Computed values

[r2SCAN meta-GGA] monoclinic hafnium oxide (P2₁/c), N-Ca pair (N_O–Ca_Hf), charge +2, at a 3-fold site of O, C1 symmetry, local vibrational mode: the 2nd highest of 2, an asymmetric O-N-O stretch (remark: its lab check passed, but had no case like this): isotope shift of the harmonic wavenumber (¹⁵N in place of ¹⁴N at the defect's N) = -15.6 cm-1, isotope shift of the harmonic wavenumber (¹⁸O in place of ¹⁶O at an O 1.38 Å from the defect's N) = -13.3 cm-1
[r2SCAN meta-GGA] 3C-silicon carbide (F-43m), H interstitial, 3C polytype, charge +1, Cs symmetry, local vibrational mode: the 2nd highest of 2, a bend or wag of H across its bond to C: isotope shift of the harmonic wavenumber (³⁰Si in place of ²⁸Si at a Si 1.78 Å from the defect's H) = -3.3 cm-1
[r2SCAN meta-GGA] wurtzite ZnO (P63mc), Ag on Zn's site next to interstitial H, charge 0, Cs symmetry, local vibrational mode: the 3rd highest of 4, a bend or wag of H across its bond to O: isotope shift of the harmonic wavenumber (¹⁸O in place of ¹⁶O at an O 0.98 Å from the defect's H) = -3.3 cm-1
[r2SCAN meta-GGA] alpha-quartz silica, B interstitial, charge +3, C2 symmetry, local vibrational mode: the 4th highest of 4, in a phonon gap (remark: its lab check passed, but had no case like this; may lie within the host's longitudinal optical band): isotope shift of the harmonic wavenumber (¹⁰B in place of ¹¹B at the defect's B) = 18.7 cm-1